When the (331) facet of barium osmium hydride (Ba₂OsH₆) (space group Fm-3m, no. 225) is calculated with DFT (r2SCAN), the surface energy is 0.6 J/m2.
We ran DFT (r2SCAN) on Fe3Ga2Si3 (space group P-1) and found that its density is 6.67 g/cm³, its energy above competing phases is 68 meV/atom and its cohesive energy is 4.36 eV/atom.
We ran r2SCAN+rVV10 on Ge₅Se₂ (space group Cmmm, no. 65) and found that its energy of formation is 0.0 eV/atom.
When KTP-type TlTiO(AsO₄) is calculated with r2SCAN+U, the density is 5.68 g/cm³ and the energy above competing phases is -43 meV/atom.
When ZnInAl2As3Se (space group Pmm2) (temperature: 300) is calculated with Boltzmann equation in PET-MAD, on a structure that the potential relaxed and DFT didn't, the mean lattice thermal conductivity at 300 K by the Boltzmann equation in a learned potential is 14.84 W/(m K), the lattice thermal conductivity in its best direction at 300 K by the Boltzmann equation in a learned potential is 16.67 W/(m K), the lattice thermal conductivity in its worst direction at 300 K by the Boltzmann equation in a learned potential is 12.00 W/(m K), the ratio of the best direction's lattice thermal conductivity to the worst's at 300 K by the Boltzmann equation in a learned potential is 1.39, the mean lattice thermal conductivity with one isotope of each element at 300 K by the Boltzmann equation in a learned potential is 15.03 W/(m K) and the mean width of the phonons, as a share of their frequency, at 300 K by the Boltzmann equation in a learned potential is 0.85 %.
We ran DFT (r2SCAN) on TiNi intermetallic (space group Fd-3m, no. 227) (spin-paired calculation) and found that its energy of formation is -0.3 eV/atom. Experimentally, TiNi (phase not stated) has a formation enthalpy of -66.53 kJ/mol (298 K).
When GaGe2As (space group R3m) (temperature: 300, mass of: Ga, mass: 27.0) is calculated with Boltzmann equation in r2SCAN+rVV10, with Ga's mass set to 27, the share of the lattice thermal conductivity that is tunnelling between modes at 300 K by the Boltzmann equation in r2SCAN, with one element's mass changed is 0.55 %, the share of the heat-carrying phonons' scattering that is by four-phonon collisions at 300 K by the Boltzmann equation in r2SCAN, with one element's mass changed is 10.9 %, the free path beyond which half of the heat is carried at 300 K by the Boltzmann equation in r2SCAN, with one element's mass changed is 211.8 nm, the lattice thermal conductivity along a at 300 K by the Boltzmann equation in r2SCAN, with one element's mass changed is 46.16 W/(m K), the lattice thermal conductivity along b at 300 K by the Boltzmann equation in r2SCAN, with one element's mass changed is 46.16 W/(m K) and the lattice thermal conductivity along c at 300 K by the Boltzmann equation in r2SCAN, with one element's mass changed is 30.02 W/(m K).
When calcium tin sulfide (Ca₄Sn₃S₅) (space group I4/mmm, no. 139) is calculated with r2SCAN+rVV10, the volume is 25 Å³/atom.
We ran HSE06+D3 on RbNaSnSbBr (space group R3m, no. 160) and found that its volume is 32 Å³/atom.
We ran DFT (r2SCAN) on magnesium tin oxide (Mg₆SnO₃) (space group P-3m1, no. 164) and found that its energy of formation is -1.6 eV/atom.
We ran DFT (r2SCAN) on Lu₃As₂Se (space group Immm, no. 71) and found that its computed band gap is 0.0 eV.
When the (114) facet of cesium potassium bromide (CsK₈Br) (space group I4/mmm, no. 139) is calculated with r2SCAN+rVV10, the work function is 2.2 eV.
We ran hybrid DFT (HSE06) on actinium aluminum nitride (AcAlN₂) (space group P2₁/c, no. 14) (remark: without LO-TO splitting) and found that its top optical phonon is 821 cm-1.
We ran an optimally tuned hybrid with spin-orbit coupling on NaTlGa2Te3 (space group C2/m) and found that its computed band gap is 1.5 eV.
When tantalum zinc carbide (Ta₃Zn₃C) (space group Fd-3m, no. 227) is calculated with DFT (r2SCAN), the density is 12.58 g/cm³, the energy above competing phases is -26 meV/atom, the cohesive energy is 5.52 eV/atom and the states at Fermi level is 0.32 per eV per atom.
We ran hybrid DFT (HSE06) on ordered Ga₀.₇₅Al₁.₂₅O₃ (space group Cm, no. 8) and found that its computed least direct gap is 5.52 eV, its computed band gap with spin-orbit coupling is 5.41 eV, its density is 4.58 g/cm³ and its energy above competing phases is 8 meV/atom.
When the (101) facet of LaMg₇Al₅ intermetallic (space group Imm2, no. 44) is calculated with DFT (r2SCAN), the surface energy is 0.8 J/m2.
We ran r2SCAN+rVV10 on cadmium gallium tin antimonide (CdGa₂SnSb₄) (space group I-4, no. 82) and found that its net moment is 0.0 μB/atom.
When Li24B3As3(PO4)8 (space group P321) is calculated with an independent-particle absorption spectrum (r2SCAN, shifted to HSE06's gap), the computed height of the onset of absorption above the band gap is 0.00 eV, the birefringence at 589 nm is 0.329 and the refractive index at 589 nm is 1.87.
When cesium strontium tin oxide (Cs₂SrSnO₃) (space group P2₁/m, no. 11) is calculated with DFT (r2SCAN), the shear modulus is 14 GPa and the Young's modulus is 37 GPa.
When PaSn₄ intermetallic (space group I4/m, no. 87) is calculated with DFT (r2SCAN), the density is 9.14 g/cm³, the energy above competing phases is 146 meV/atom, the cohesive energy is 3.96 eV/atom and the states at Fermi level is 0.91 per eV per atom.
When AgGe2P3 (space group Cmc21) is calculated with HSE06+D3, the computed least direct gap is 1.66 eV, the density is 4.76 g/cm³ and the energy above competing phases is 56 meV/atom.
We ran DFT (r2SCAN) on cesium tin fluoride (Cs₂SnF₆) (space group P-3m1, no. 164) (temperature: 300) and found that its lattice thermal conductivity along c at 300 K by the Boltzmann equation in r2SCAN is 0.68 W/(m K).
When the (01-18) facet of Ca₅Sm₂Rh intermetallic (space group R-3m, no. 166) is calculated with DFT (r2SCAN), the surface energy is 0.6 J/m2.